Computed values

According to DFT (PBEsol), NbMoN2 in P4/mmm has a density of 8.833 g/cm3, an average nearest-neighbor distance of 2.166 Å, an a-axis length of 3.068 Å, a length of lattice vector c of 4.332 Å and an average distance from the Mo site to its 6 nearest neighbors of 2.168 Å.

At the DFT (r2SCAN) level, ZrHfS4 in R-3m shows a density of 5.690 g/cm3, an average nearest-neighbor distance of 2.549 Å, an a-axis length of 4.699 Å, a length of lattice vector c of 18.22 Å and an average distance from the Hf site to its 8 nearest neighbors of 2.696 Å.

At the DFT (PBE) level, LiHgSi12 in P6/mmm shows a density of 2.139 g/cm3, an average nearest-neighbor distance of 2.429 Å, an a-axis length of 6.762 Å and an average distance from the Si site to its 3 nearest neighbors of 2.254 Å.

At the DFT (PBE) level, PtCoTe2 in R-3m shows a density of 9.371 g/cm3, an average nearest-neighbor distance of 2.531 Å, an a-axis length of 3.629 Å, a length of lattice vector c of 23.73 Å and an average distance from the Te site to its 4 nearest neighbors of 2.531 Å.